| Formula | Case | Functional | Remark | Overall barrier (largest rise from any state to a later one, desorption included) [eV] |
|---|---|---|---|---|
| α-cristobalite SiO2(101) with 4.9 Cl per nm² | etch step (*O)3SiCl + HF(g) + HF(g) → (*O)2SiClF + *OH + HF(g) (HF breaking the Si-O back bond, with a second HF as the proton's relay), 1.63 nm² cell | HSE06-D3(BJ)//r²SCAN+rVV10 | r2SCAN+rVV10 missed its lab check on barriers; a better way to the gas may need less | 1.16 |
| hydroxylated m-HfO$_2$(001) slab carrying 7.6 bridging OH groups per square nanometre | reaction O-Zr(C5H5)(NMe2)2* + H2O → O-Zr(C5H5)(NMe2)(OH)* + HNMe2 (co-reactant's ligand exchange; following O-H* + ZrCp(NMe2)3 → O-Zr(C5H5)(NMe2)2* + HNMe2; the grafted Zr is bonded to two O and one OH of the surface), simulation cell of area 1.06 nm² | rev-vdW-DF2//r²SCAN+rVV10 | r2SCAN+rVV10 missed its lab check on barriers; a higher saddle may lie on the way; the barrier may be largely the molecule's release from another site; the path ends above the lowest product, and the step's own rise may be far lower | 0.82 |